Calculated properties

DFT (PBEsol) run on hexagonal YGe2 (space group P6/mmm, No. 191) finished: formation enthalpy = -0.57 eV/atom
PET-OMat-S (machine-learned potential) run on tetragonal NbSbTe8 (space group P422, No. 89), superlattice with 1/1 periodicity finished: formation enthalpy = -0.10 eV/atom
optB88-vdW run on MoS2, sheet (remark: doubtful: it includes the strain energy of another functional's geometry) finished: formation enthalpy = -0.98 eV/atom
MACE-MPA-0 (machine-learned potential) run on Ca4AsPO (space group I4mm), 3 + 3 superlattice finished: formation enthalpy = -1.73 eV/atom
DFT (PBEsol) run on tetragonal CsRbSe (space group P4/nmm, No. 129), superlattice with 1/1 periodicity finished: formation enthalpy = -1.07 eV/atom
DFT (PBE) run on orthorhombic NbVW2Ge4Si4 (space group Pmmm, No. 47), superlattice with 1/1 periodicity finished: formation enthalpy = -0.21 eV/atom
LAK run on Ti2HfSiS8 (space group Pmmm), 1 + 1 superlattice (remark: doubtful: it includes the strain energy of another functional's geometry) finished: formation enthalpy = -1.16 eV/atom
DFT (PBE) run on trigonal Pb4MnFeSe4Te2 (space group P3m1, No. 156), superlattice with 1/1 periodicity (remark: doubtful: it includes the strain energy of another functional's geometry) finished: formation enthalpy = -0.28 eV/atom
DFT (PBE) run on monoclinic InGa3As2SbP (space group Pm, No. 6), superlattice with 2/2 periodicity (remark: doubtful: it includes the strain energy of another functional's geometry) finished: formation enthalpy = -0.23 eV/atom
r2SCAN meta-GGA run on CoCu (space group P4/mmm), 1 + 1 superlattice (remark: doubtful: it includes the strain energy of another functional's geometry) finished: formation enthalpy = 0.13 eV/atom
DFT-LDA run on CdSiSeTe2, 2D sheet (remark: doubtful: it includes the strain energy of another functional's geometry) finished: formation enthalpy = -0.05 eV/atom
DFT (PBEsol) run on orthorhombic Mg2Cu2SnSb (space group Pmn21, No. 31), superlattice with 2/2 periodicity finished: formation enthalpy = -0.25 eV/atom
r2SCAN+rVV10 run on tungsten disulfide (WS2), 2D sheet (remark: doubtful: it includes the strain energy of another functional's geometry) finished: formation enthalpy = -0.91 eV/atom
DFT (PBEsol) run on trigonal SnPbSSe (space group P3m1, No. 156), superlattice with 4/4 periodicity finished: formation enthalpy = -0.43 eV/atom
DFT-LDA run on monoclinic MnCoAs2P2 (space group P2, No. 3), superlattice with 2/2 periodicity (remark: doubtful: it includes the strain energy of another functional's geometry) finished: formation enthalpy = -0.44 eV/atom
r2SCAN meta-GGA run on tetragonal In4Ga2Sb3As3 (space group P-4m2, No. 115), superlattice with 1/1 periodicity finished: formation enthalpy = -0.28 eV/atom
DFT (PBE) run on trigonal Nb2SSeTe2 (space group P3m1, No. 156) (remark: doubtful: it includes the strain energy of another functional's geometry) finished: formation enthalpy = -0.73 eV/atom
DFT (PBE) run on trigonal H2Cd2O2BrCl (space group P3m1, No. 156), superlattice with 2/2 periodicity (remark: doubtful: it includes the strain energy of another functional's geometry) finished: formation enthalpy = -1.05 eV/atom
r2SCAN meta-GGA run on monoclinic Ge4S2TeSe (space group Pm, No. 6), superlattice with 1/1 periodicity (remark: doubtful: it includes the strain energy of another functional's geometry) finished: formation enthalpy = -0.14 eV/atom
PBEsol+D3(BJ) run on trigonal MgSn2I3Br3 (space group P-31m, No. 162), superlattice with 2/2 periodicity (remark: doubtful: it includes the strain energy of another functional's geometry) finished: formation enthalpy = -1.16 eV/atom
PET-OMat-S (machine-learned potential) run on trigonal CrFeN2 (space group P3m1, No. 156) finished: formation enthalpy = -0.26 eV/atom
DFT (PBEsol) run on tetragonal In2GaAlSb4 (space group P-4m2, No. 115) finished: formation enthalpy = -0.09 eV/atom
DFT (PBE) run on monoclinic ordered MoSe0.25Te1.75 (space group Pm, No. 6) (remark: doubtful: it includes the strain energy of another functional's geometry) finished: formation enthalpy = -0.32 eV/atom
PET-OMat-S (machine-learned potential) run on tetragonal Sn2Ge2SeSTe2 (space group P4mm, No. 99), superlattice with 2/2 periodicity finished: formation enthalpy = -0.25 eV/atom
PET-OMat-S (machine-learned potential) run on tetragonal Zr2HfCN2 (space group I4/mmm, No. 139) finished: formation enthalpy = -1.58 eV/atom
DFT (PBEsol) run on monoclinic SnPtS2SeTe (space group Pm, No. 6), superlattice with 1/1 periodicity finished: formation enthalpy = -0.37 eV/atom
PET-OMat-S (machine-learned potential) run on trigonal TaWN (space group P3m1, No. 156), superlattice with 3/3 periodicity finished: formation enthalpy = -0.44 eV/atom
DFT (PBE) run on Fe2CoPt3NiRh (space group Pmm2), 1 + 1 superlattice finished: formation enthalpy = -0.16 eV/atom
DFT (PBEsol) run on orthorhombic BaSrPt2Al2 (space group Pmm2, No. 25), superlattice with 1/1 periodicity finished: formation enthalpy = -0.70 eV/atom
MACE-MPA-0 (machine-learned potential) run on orthorhombic LaTeBr (space group Pnma, No. 62) finished: formation enthalpy = -1.88 eV/atom
MACE-MPA-0 (machine-learned potential) run on tetragonal SrBaHfSnO6 (space group P4/mmm, No. 123), superlattice with 2/2 periodicity finished: formation enthalpy = -2.93 eV/atom
r2SCAN+SOC run on tetragonal Th2N2BrCl (space group P4mm, No. 99), superlattice with 1/1 periodicity finished: formation enthalpy = -2.36 eV/atom